crystal & symmetry & system & functional & remark & net μ$_{spin}$ per cell [μB] & max. atomic spin moment m$_s$ [μB] \\
\hline
KTaO$_3$ & Cmmm & neutral O-site vacancy (V$_{\mathrm{O}}$) (site 2 of 3), 40 atoms per supercell & PBEsol & doubtful: the moment doesn't fit the electron count, so bands are partly filled on this k-mesh & 1.124 & 0.065 \\
fergusonite LuNbO$_4$ & C2/c & Pt dopant on a Lu site (Pt$_{\mathrm{Lu}}$), 1 out of 4 & r2SCAN+rVV10 & - & 1 & 0.554 \\
Sr$_2$HfTiO$_6$ & C2/m & Ta dopant on a Ti site (Ta$_{\mathrm{Ti}}$), 1 out of 4 & r2SCAN & doubtful: the moment doesn't fit the electron count, so bands are partly filled on this k-mesh & 0.771 & 0.227 \\
In$_6$Al$_2$P$_5$As$_3$ & P1 & Fe dopant on an Al site (Fe$_{\mathrm{Al}}$) (next to 2 As and 2 P), 1 out of 4 & rMS-RPBEl & - & 4.997 & 3.553 \\